First-principles data

formula, symmetry, theory, remark, result
Mg2Pt2Sn, Immm, r2SCAN, -, 11 component of the elastic stiffness tensor in Voigt notation 243 GPa; 12 component of the elastic stiffness tensor in Voigt notation 95.8 GPa; 13 component of the elastic stiffness tensor in Voigt notation 70.2 GPa; 22 component of the elastic stiffness tensor in Voigt notation 288 GPa; 23 component of the elastic stiffness tensor in Voigt notation 46.8 GPa; 33 component of the elastic stiffness tensor in Voigt notation 115 GPa
Co1 Cu1 Ni2, #47, r2SCAN, -, Bader partial charge averaged over Co sites 0.20 e; Bader partial charge averaged over Ni sites -0.10 e; Bader partial charge averaged over Cu sites 0.00 e
La3 Pt1 Rh2 Sn3, #189, r2SCAN, -, Bader partial charge averaged over La sites 1.42 e; Bader partial charge averaged over Rh sites -1.27 e; Bader partial charge averaged over Pt sites -1.43 e; Bader partial charge averaged over Sn sites -0.10 e
Ge1 Rb2 Se3, #12, r2SCAN+rVV10, elastically unstable, density ρ 3.96 g cm⁻³
Li2BeSiO4, Pc, r2SCAN, -, Bader partial charge averaged over Li sites 0.90 e; Bader partial charge averaged over Be sites 1.76 e; Bader partial charge averaged over Si sites 3.31 e; Bader partial charge averaged over O sites -1.72 e
Pd2 Sn1, #194, r2SCAN, -, free-carrier plasma energy without interband screening 6.46 eV; unscreened plasma energy (minimum over polarisation directions) 5.23 eV; position of the lowest plasmon resonance 11.89 eV; −ε1/ε2 at 633 nm 0.54; solar absorptance αs (opaque) 37 %; visible light transmission (VLT) through a 10 nm film 37 %
delta-plutonium, #225, r2SCAN, -, wavelength at the reflectance minimum 520 nm; reflectivity at the dip wavelength 65 %
In1 Rh2 Sn1, #123, r2SCAN, -, electronic density of states at the Fermi level N(EF) 0.44 per eV per atom
Br6 Cd1 Ce1, #12, r2SCAN+rVV10, -, Bader partial charge averaged over Ce sites 2.05 e; Bader partial charge averaged over Cd sites 1.10 e; Bader partial charge averaged over Br sites -0.52 e
Ac3 Cs3 Se8 U1, #166, r2SCAN+rVV10, -, average atomic basin volume of cesium from Bader analysis 39.8 Å3; average atomic basin volume of actinium from Bader analysis 26.5 Å3; average atomic basin volume of uranium from Bader analysis 21.4 Å3; average atomic basin volume of selenium from Bader analysis 42.0 Å3
Cu1 Ni1 Se2, #2, r2SCAN, -, electronic density of states at the Fermi level N(EF) 0.37 per eV per atom
As1 Mn1 Pd6, #123, r2SCAN, -, n(As 4p) per atom summed over filled states 3.2; DOS-weighted average of E − EF over occupied As 4p states -4.90 eV
Fe3 Ga2 La1, #191, r2SCAN, -, Bader partial charge averaged over La sites 1.23 e; Bader partial charge averaged over Fe sites -0.18 e; Bader partial charge averaged over Ga sites -0.34 e
Pt3 Rh1 Sc3, #148, r2SCAN, -, average atomic basin volume of scandium from Bader analysis 9.9 Å3; average atomic basin volume of rhodium from Bader analysis 19.8 Å3; average atomic basin volume of platinum from Bader analysis 23.5 Å3
LaNi9Ge2, I41/amd, r2SCAN, -, free-carrier plasma frequency 2.56 eV; RMS Fermi velocity 2.40 ×10⁵ m/s; interconnect figure of merit ρλ 20.1 ×10⁻¹⁶ Ω m²; minimum plasma frequency 2.05 eV; maximum plasma energy ħω_p 3.36 eV; figure of merit ρλ along the optimal transport axis 12.9 ×10⁻¹⁶ Ω m²
C10H8Cl2O3, #9, r2SCAN+rVV10, -, n(C 2p) per atom summed over filled states 2.6; centre of gravity of the occupied C 2p states with respect to the top of the valence band -5.17 eV; n(H 1s) per atom summed over filled states 0.6; centre of gravity of the occupied H 1s states with respect to the top of the valence band -5.88 eV; n(O 2p) per atom summed over filled states 4.5; centre of gravity of the occupied O 2p states with respect to the top of the valence band -4.41 eV